{"formula": "Nb5AlSn2", "sg": "I4/mcm", "case": "(101) surface, d_slab = 4.6 Å", "xc": "r²SCAN", "work function [eV]": 4.09}
{"formula": "ZrCo2P2", "case": "(100) thin film, film thickness ~7 Å, plane indexed on the ordered lattice", "xc": "r²SCAN", "remark": "doubtful", "work function [eV]": 4.47}
{"formula": "Ce2Pd2Pb", "sg": "P4/mbm", "case": "(100) surface, 7.8 Å film", "xc": "r²SCAN", "work function [eV]": 2.80}
{"formula": "CaLaSi2", "sg": "Cmcm", "case": "(001) surface, d_slab = 13.1 Å", "xc": "BLYP", "work function [eV]": 3.01}
{"formula": "AuCu2In4", "case": "(100) film, about 11 Å thick (on the ordered crystal's own axes), with Ag for the outermost In", "xc": "optB88-vdW", "work function [eV]": 4.37}
{"formula": "Ti2Ta", "case": "(10-11) thin film, approximately 9 Å thick, with Hf on the outermost Ti sites", "xc": "SOGGA", "work function [eV]": 4.46}
{"formula": "NiAs-type NbS", "case": "(11-20) surface, d_slab = 4.9 Å", "xc": "r²SCAN", "work function [eV]": 3.60}
{"formula": "Zr5Ru", "sg": "P4/mmm", "case": "(110) surface, d_slab = 9.2 Å", "xc": "LDA", "work function [eV]": 3.40}